1. double perovskite MgLa<sub>2</sub>GeO<sub>6</sub>, Ta-on-La substitution (TaLa), 1 in 6: hybrid DFT (HSE06) calculated widest gap near the Fermi level 3.455 eV, calculated gap between filled and empty levels 3.455 eV
2. CaV<sub>2</sub>O<sub>6</sub> [C2/m, No. 12]: AM05 calculated widest gap near the Fermi level 2.862 eV, calculated gap between filled and empty levels 2.862 eV
3. LiCrP<sub>2</sub>O<sub>7</sub> [P2<sub>1</sub>, No. 4], neutral O vacancy (VO) (site 1 of 7), 44-atom cell: DD-RSH-CAM calculated widest gap near the Fermi level 5.554 eV, calculated gap between filled and empty levels 5.554 eV, net spin moment of the cell 12 μB, largest spin moment on one atom 2.690 μB
4. cotunnite HfO<sub>2</sub> [Pnma, No. 62], Co-on-Hf substitution (CoHf), 12.5% Co: hybrid DFT (HSE06) (remark: doubtful: the cell isn't fully relaxed) calculated widest gap near the Fermi level 1.329 eV, calculated gap between filled and empty levels 0.876 eV, net spin moment of the cell 3 μB, largest spin moment on one atom 2.956 μB; vs measured: undoped HfO2 (phase not stated): band gap = 5.8 eV (approximate value)
5. Ba<sub>2</sub>NH [R3m, No. 160], C-on-N substitution (CN), 1 in 7: B3LYP calculated widest gap near the Fermi level 1.598 eV, calculated gap between filled and empty levels 1.598 eV, net spin moment of the cell 1 μB, largest spin moment on one atom 0.338 μB
6. chalcopyrite CdSiAs<sub>2</sub> [I-42d, No. 122], Pd-on-Si substitution (PdSi), 1 in 8: hybrid DFT (HSE06) calculated widest gap near the Fermi level 0.622 eV, calculated gap between filled and empty levels 0.000 eV; vs measured: undoped CdSiAs2 (chalcopyrite, I-42d): band gap = 1.6 eV (298 K)
7. Y<sub>3</sub>MoO<sub>6</sub> [R-3, No. 148], Nb-on-Mo substitution (NbMo) (site 2 of 2), 1 in 4: DFT (r2SCAN) calculated widest gap near the Fermi level 0.765 eV, calculated gap between filled and empty levels 0.000 eV
8. Li<sub>4</sub>NbFe<sub>3</sub>O<sub>12</sub> [P2, No. 3]: r²SCAN+rVV10 (remark: not the ground state) calculated widest gap near the Fermi level 0.352 eV, calculated gap between filled and empty levels 0.352 eV